First-principles data

La2Ti3O9 (C2/m)
functional: r2SCAN+rVV10
cell volume per atom: 12.4 Å³/atom

SrTe (P63/mmc)
functional: r2SCAN+rVV10
ΔHf: -1.85 eV atom⁻¹

Ba35GdSnGe15O4 (Pm, no. 6)
functional: r2SCAN meta-GGA
remark: the magnetic order is undecided
net magnetization: 0.14 μ_B/atom

Zr3Al2N (P4132)
functional: r2SCAN meta-GGA
remark: the magnetic order is undecided
net magnetization: 0.09 μ_B/atom

AlAsS4 (P-42c, no. 112)
functional: r2SCAN meta-GGA
ΔHf: -0.52 eV atom⁻¹

Ni24Ru3OsZn4 (Pm-3m)
functional: r2SCAN meta-GGA
cell volume per atom: 11.3 Å³/atom

intermetallic V3Ni4 (I4/mmm, no. 139)
functional: r2SCAN meta-GGA
G: 90 GPa
Young's modulus (Y): 238 GPa

NaBe4P3 (Cmcm)
functional: r2SCAN meta-GGA
G: 53 GPa
Young's modulus (Y): 131 GPa

(01-18) intermetallic NiGaSn surface (R-3m, no. 166), no spin
functional: DFT (PBEsol)
workfunction: 4.42 eV

pyrite-type platinum pernitride
functional: HSE06 hybrid DFT
computed direct gap Eg^dir: 2.82 eV
bandgap calculated with spin–orbit coupling (SOC): 2.53 eV

Ni2SiO4 (Imma), neutral O vacancy, O-rich
functional: r2SCAN+U
formation enthalpy: 4.71 eV

(121) Sr10Ca2Ga4Al10O32Te surface (I-4, no. 82)
functional: r2SCAN meta-GGA
remark: may be polar
E_surf: 1.15 J m⁻²